Simulation summary

Q: What does r2SCAN+U give for a (110)-oriented cobalt orthovanadate surface (Cmc2_1) (O termination above half a layer of O and CoVO)?
A: The filled surface-state position with respect to the VB maximum is 0.24 eV and the direction-averaged surface stress (tensile positive) is 0.6 N/m.

Q: What does DFT-HSE06 give for a (100)-oriented TaVO5 surface (Pnma) (O termination above V, from the bulk band edges)?
A: The valence band maximum below the vacuum level is 9.48 eV.

Task: estimate the DFT-HSE06 result for substitutional Cr on the Bi site in YBiO4 (P2/c) (remark: further charges may be stable).
Answer: E(0/1+) - E_VBM 1.87 eV and E_CBM - E(0/1+) 0.29 eV

Q: What does DFT-r2SCAN give for MgGe2O5 (P-1)?
A: The E_hull is 33 meV per atom, the cohesive energy per atom is 5.08 eV atom⁻¹ and the D_calc is 5.11 g/cm3.